First-principles data

rutile IrO2, neutral hydrogen interstitial, supercell of 24 atoms; r²SCAN; density of states within about 0.4 eV of the Fermi energy: 0.431 states/eV per atom
(001) tetragonal Pd4Se surface [P-42_1c], t_film = 5.6 Å; DFT-LDA; density of states within about 0.2 eV of the Fermi energy: 0.833 states/eV per atom
In3GaTe2Se2 [Cm]; DFT-LDA; minimum optical phonon frequency ω_min at the Γ point (imaginary modes negative): 37.32 1/cm
HfSn2Te3Se3, isolated sheet; GGA-PBEsol; calculated VBM–CBM gap: 0.00 eV
(010) monoclinic AgBiO2 surface [C2/m], t_film = 3.5 Å; DFT-LDA; calculated VBM–CBM gap: 1.85 eV
6H-SiC [P6_3mc], phosphorus substitutional on silicon (site 2 of 3), sublattice concentration 1/24; vdW-DF2 (remark: doubtful); net magnetic moment of the simulation cell (spin only): 0.329 μB; maximum site-projected spin moment: 0.047 μB
TaMoN2 [P-3m1], O substituting for N, 1 in 18; DFT-LDA; density of states within about 0.4 eV of the Fermi energy: 0.395 states/eV per atom
Ta2Nb2SeS3Te4, isolated sheet; PBE+rVV10L (remark: doubtful: it includes the strain energy of another functional's geometry); mixing energy relative to isostructural TaNbSe2Te2 and TaNbS2Te2 sheets: -0.888 meV per atom